Computed values

We ran DFT-r2SCAN on an O atom (neighbours Ga at 1.87 Å (which has 4 O), In at 2.15 Å (5 O), In at 2.19 Å (5 O); 2.86 Å from the defect) at an O vacancy (charge 0; the missing O was bonded to 3 In; nearest metals In at 1.8 Å, In at 2.3 Å, In at 2.3 Å, Ga at 3.6 Å and Zn at 3.6 Å) in low-density amorphous InGaZnO4 (5.53 g/cm³) (remark: such values missed their lab check; a learned potential made the glass; the sign means little, as η is near 1) and found that its NQCC C_Q for ¹⁷O is -4.07 MHz and its asymmetry parameter η of the electric field gradient tensor is 0.90.